L21 YCu₂In, (110) facet, 4.6 Å film
functional: HISS
remark: doubtful: it includes the strain energy of another functional's geometry
γ_surf: 1.27 J m-2

BiTe2Br4 (P-1), Se substituting for Te (site 2 of 2), 1 in 8
functional: SevenNet-0+D3(BJ) (machine-learned potential)
substitution energy E_sub: -0.02 eV